First-principles data

tetragonal CoCaCO2 (P4/mmm, no. 123) | PBE | density ρ 4.269 g/cm³ | mean NN distance 2.027 Å | lattice parameter a 3.992 Å | cell parameter along the c axis 3.491 Å | Ca-site bond length averaged over the 12 nearest neighbours 2.709 Å